Simulation summary

hexagonal close-packed Li, ε_[11-20] = +2%, uniaxial | PET-MAD-S 1.6 (machine-learned potential) | lowest Γ-point phonon frequency excluding acoustic modes (imaginary reported as negative): 130.7 cm⁻¹
ZnMgO2 (space group P3m1), ordered, space group P3m1, 33% unlike pairs | MACE-MPA-0+D3(BJ) (machine-learned potential) | cell volume per atom: 12.0 Å³/atom
Zn2CdMg3O6 (space group P3m1), ε_[11-20] = +0.5%, uniaxial | PBE | cell parameter a: 3.343 angstrom | lattice parameter c: 16.09 angstrom | calculated density: 4.381 g/cc | nearest-neighbor distance averaged over all atoms: 2.011 angstrom | shortest Cd–X distance (X in the first shell): 2.162 angstrom | longest Cd bond length in the first coordination shell: 2.266 angstrom
Ru3MoZr2Si3 (space group Amm2) | PBEsol | formation energy: -0.79 eV atom⁻¹
Ga2TeSe (space group P3m1), +1.6% biaxial strain in the (0001) plane, other dimensions held | PET-OMat-S+D3(BJ) (machine-learned potential) | strain-induced change in total energy: 4.242 meV/atom | average in-plane stress (tensile positive): 1.521 GPa
K2Na2V2O7 (space group P63/mmc) | r²SCAN | magnetization M: 0.00 Bohr magnetons per atom
GeSb2Te4, sheet | PBE | average in-plane Young's modulus Y2D: 83.32 N/m
rutile VO2 (space group P42/mnm), +2% uniaxial strain along [100] | PBEsol | lattice parameter c: 2.797 angstrom | calculated density: 4.753 g/cc | nearest-neighbor distance averaged over all atoms: 1.906 angstrom | shortest V–X distance (X in the first shell): 1.906 angstrom | longest V bond length in the first coordination shell: 1.927 angstrom | average transverse strain: -0.812 %; vs measured: unstrained VO2 (rutile, P42/mnm): a = 4.55, c = 2.86 Å (high-temperature phase, above 68 C); unstrained VO2 (tetragonal, P42/mnm): density = 4.65 g/cm³ (theoretical density)
alpha-Ta2C, under biaxial strain of +1% in the (0001) plane | SevenNet-0 (machine-learned potential) | strain-induced change in total energy: 2.879 meV/atom | average in-plane stress (tensile positive): 3.237 GPa
Ga3NAs2 (space group P3m1) | PET-OMat-S (machine-learned potential) | K0: 72 GPa
HgLiB2 (space group P-6m2), at 6 GPa | PBE | N(E) within ~0.2 eV of EF: 0.302 states/eV per atom | Fermi velocity averaged over the Fermi surface: 6.090 10⁵ m/s
Ga2In2As3P (space group P3m1), under biaxial strain of +2% in the (10-10) plane | PBEsol | lattice parameter c: 13.83 angstrom | calculated density: 5.108 g/cc | nearest-neighbor distance averaged over all atoms: 2.501 angstrom | shortest As–X distance (X in the first shell): 2.497 angstrom | longest As bond length in the first coordination shell: 2.674 angstrom | out-of-plane strain normal to (10-10): -1.310 %
Li3Fe3MnO8 (space group R-3m) | PBE+U | magnetization M: 0.80 Bohr magnetons per atom
InGa2Al3N6 (space group Cm), +6.75% shear strain between [010] and [100] | PBE | electron band mass: 0.21 m₀
Al2PtTa (space group Pmc21) | PBEsol | longest Ta bond length in the first coordination shell: 2.937 angstrom
SbSBr (space group Pnma), under biaxial strain of +2.4% in the (100) plane | PBE+D3(BJ) | longest Sb bond length in the first coordination shell: 2.959 angstrom | out-of-plane strain normal to (100): -2.028 %
ZrSnSe4, sheet, on the lattice of TiSnSe4 | PBEsol | nearest-neighbor distance averaged over all atoms: 2.664 angstrom | vertical height h between the lowest and highest atoms: 3.299 angstrom | mean Zr-site bond distance (CN = 6): 2.667 angstrom
Sr2TiZrO6 (space group P4/mmm), at 4.5 GPa | PBEsol | cell parameter a: 4.002 angstrom | lattice parameter c: 7.937 angstrom | calculated density: 5.360 g/cc | nearest-neighbor distance averaged over all atoms: 2.118 angstrom | mean Sr-site bond distance (CN = 12): 2.823 angstrom
β-Fe2PO5 (space group I41/amd), ε_[001] = +0.8%, uniaxial | r²SCAN | calculated band-gap energy: 0.00 eV
Sb2SeTe2, sheet, +2.25% biaxial strain in its plane | PBEsol | lowest Γ-point phonon frequency excluding acoustic modes (imaginary reported as negative): 48.99 cm⁻¹
Zr6CN3 (space group R3) | PET-MAD-S 1.6 (machine-learned potential) (remark: without LO-TO splitting) | highest phonon wavenumber at q = 0 (without LO–TO splitting): 566 cm⁻¹
VThB4 (space group Cmmm) | SevenNet-0 (machine-learned potential) | K0: 224 GPa
WMo3S8 (space group Pmm2), +2% biaxial strain in the (010) plane | rSCAN | reciprocal of the direction-averaged inverse hole effective mass: 0.661 m₀
SrMgZnN2 (space group P2/c) | PBEsol | electron band mass: 0.14 m₀